{"compound": "InGaAl2N4", "space_group": "P-42m, #111", "system": "[110]–[001] shear strain: +2.25%", "method": "HSE06@PBE", "theoretical E_gap [eV]": 3.10}
{"compound": "YSc2AlN4", "space_group": "I4/mmm, #139", "method": "PBEsol", "theoretical E_gap [eV]": 0.28}
{"compound": "ScGaAl2N4", "space_group": "Pm", "method": "HSEsol", "theoretical E_gap [eV]": 4.48}
{"compound": "TaReS3Te", "space_group": "P3m1, #156", "method": "PBE+D3(BJ)", "theoretical E_gap [eV]": 0.00}
{"compound": "Pb3TiO5", "space_group": "I4/mcm, #140", "method": "HSE06", "theoretical E_gap [eV]": 2.61}
{"compound": "GeBiSbTe4", "space_group": "P2, #3", "system": "(001) in-plane biaxial strain of +2.4%, no out-of-plane cell relaxation", "expt.": "unstrained GeBiSbTe4 (trigonal, R-3m): band gap 0.2 eV", "method": "PBE", "remark": "doubtful: the gap is so narrow that the bands may be crossed or inverted", "theoretical E_gap [eV]": 0.07}
{"compound": "RhCu2Al6", "space_group": "C2/m, #12", "system": "pressure: 10 GPa", "method": "r²SCAN", "theoretical E_gap [eV]": 0.00}
{"compound": "YLiH2F2", "space_group": "R3m", "method": "PBE+D3(BJ)", "theoretical E_gap [eV]": 3.48}